* pristine MgO (100) facet, surface O atom (bonded to 4 Mg, and to Si of the adsorbate; 0.3 Å above the adsorbate-free surface's top heavy atom) beside intact adsorbed SiH2I2, coverage 0.71 per nm²: r²SCAN+rVV10 d_min(O–Mg) 2.23 Å, distance from O to its farthest bonded Mg neighbor 2.27 Å, O–Si bond length to the adsorbate 1.69 Å